DFT results

## BaSeBr (space group Immm, #71), uniaxial [010] strain of -4.5%
DFT-r2SCAN results
energy relative to the unstrained cell: 5.735 meV/atom
uniaxial stress, positive in tension: -1.137 GPa

## Ru2PtAl3 (space group Cmmm), at 3 GPa
SCAN results
density of states within about 0.2 eV of the Fermi level: 0.243 states/eV per atom

## ScInWO6 (space group P-31c)
DFT-HSE06 results
lowest optical phonon at the zone centre (negative if imaginary): 88.87 cm⁻¹

## Ru3AgNi2 (space group P3m1)
DFT-PBEsol results
volume: 13.1 Å³ per atom

## Sn₂Ge₃C (space group Imm2, #44)
DFT-HSE06 results
bulk modulus: 73 GPa

## Mn₂AlGe (space group I4mm, #107), uniaxial [110] strain of -1%
DFT-PBEsol results
remark: doubtful: the average over energy may be far from the value at the Fermi level itself, and can even change the other way
density of states within about 0.2 eV of the Fermi level: 0.625 states/eV per atom

## 2H-TaTe₂
r2SCAN+rVV10 results
remark: doubtful
lattice constant c: 13.78 Å

## β-SrCN₂, at a pressure of 2 GPa
DFT (LDA) results
mean electron mass: 0.57 electron masses

## La6As2SbBi3 (space group C2/m), at 3 GPa
DFT-r2SCAN results
lattice constant a: 19.70 Å
lattice constant b: 4.507 Å
lattice constant c: 9.055 Å
density: 7.359 g/cm³
mean distance to the nearest neighbour: 3.134 Å
shortest distance from La to its first shell of neighbours: 3.082 Å

## Ga₅AlP₂As₄ (space group R3, #146), uniaxial [1-100] strain of +3.6%
DFT-PBEsol results
lowest optical phonon at the zone centre (negative if imaginary): 59.94 cm⁻¹

## Pb₃SnS₄ (space group R-3m, #166), +2.4% (0001) biaxial strain
DFT-r2SCAN results
lattice constant a: 4.297 Å
lattice constant c: 40.10 Å
density: 6.748 g/cm³
mean distance to the nearest neighbour: 2.983 Å
shortest distance from S to its first shell of neighbours: 2.949 Å
longest distance from S to its first shell of neighbours: 3.008 Å

## Sc₂NiAg (space group P4/mmm, #123)
DFT-r2SCAN results
energy of formation: -0.38 eV per atom

## TaPt (space group Pmma, #51)
mBEEF results
energy of formation: -0.72 eV per atom

## TiPt₂Se₄Te₂ (space group P-3m1, #164)
rVV10 results
density of states within about 0.2 eV of the Fermi level: 0.404 states/eV per atom
spin polarisation near the Fermi level: 50.48 %
largest spin moment on one atom: 0.306 μB

## Na₂Te (space group P4/nmm, #129)
DFT-HSE06 results
density: 3.211 g/cm³
mean distance to the nearest neighbour: 3.097 Å
lattice constant a: 4.733 Å
lattice constant c: 8.017 Å
mean distance from the Na site to its first shell of neighbours: 3.468 Å
measured: Na2Te (Fm-3m): density 2.9 g/cm³

## SrZrTeO₆ (space group P312, #149)
GW (G₀W₀@PBEsol) results
computed band gap: 4.94 eV

## Al₅P₄As (space group I-4, #82)
DFT-HSE06 results
computed band gap: 2.24 eV

## YRhPO (space group P4/nmm, #129)
DFT-r2SCAN results
energy of formation: -2.26 eV per atom

## MgRuGe₂O₆ (space group C2/m, #12), using the MgRuPb₂O₆ cell parameters
MACE-MPA-0 (machine-learned potential) results
remark: without LO-TO splitting
top optical phonon: 583 cm⁻¹

## Al3InSe4 (space group Pm-3m), +0.8% uniaxial strain along [110]
DFT-r2SCAN results
volume: 21.7 Å³ per atom

## Si₇C₅ (space group P31m, #157)
PET-OMAD-S (machine-learned potential) results
bulk modulus: 180 GPa

## Hf4CF3 (space group Pm-3m), on the lattice of Hf4CN3
DFT (LDA) results
computed band gap: 0.00 eV

## monoclinic ZrMo₂O₈ (space group C2/c, #15), uniaxial [001] strain of -0.75%
DFT-r2SCAN results
longest distance from Zr to its first shell of neighbours: 2.295 Å
mean transverse strain: 0.188 %

## KRhTe₂ (space group P-3m1, #164)
DFT-PBEsol results
volume: 27.5 Å³ per atom

## Al₄Se₃S₃ (space group Cm, #8), ε = +1% along [001], all other strain components zero
r2SCAN+D3(BJ) results
mean distance to the nearest neighbour: 2.324 Å
shortest distance from S to its first shell of neighbours: 2.201 Å
longest distance from S to its first shell of neighbours: 2.376 Å

## inverse perovskite Ti₃InN, +1% (001) biaxial strain
DFT-r2SCAN results
computed band gap: 0.00 eV

## Y₃PdLiAg (space group I4/mmm, #139)
MACE-MPA-0 (machine-learned potential) results
volume: 23.6 Å³ per atom

## Cs₂PtF₄Cl₂ (space group I4/mmm, #139), uniaxial [001] strain of +1%
DFT-PBEsol results
lowest optical phonon at the zone centre (negative if imaginary): 24.31 cm⁻¹
mean electronic relative permittivity: 2.767
long-wavelength refractive index (mean over directions): 1.663
birefringence (extraordinary less ordinary index): 0.129

## Ca₆Sn₂NF (space group Fm-3m, #225)
DFT (LDA) results
volume: 21.8 Å³ per atom

## CdGa₄P₄Se (space group R3m, #160)
PET-OMAD-S (machine-learned potential) results
shear modulus (Hill average): 38.54 GPa
Young's modulus (Hill average): 98.10 GPa
elastic constant C11: 128.4 GPa
elastic constant C12: 45.84 GPa
elastic constant C13: 37.02 GPa
elastic constant C33: 151.1 GPa

## Cs₂HgBr₃Cl (space group Cm, #8)
DFT-PBEsol results
remark: doubtful: it relaxed to a cell whose proportions differ from the given one's by over 8%
mean electron mass: 0.34 electron masses

## KAgC₂ (space group P4/mmm, #123)
DFT-HSE06 results
computed band gap: 3.45 eV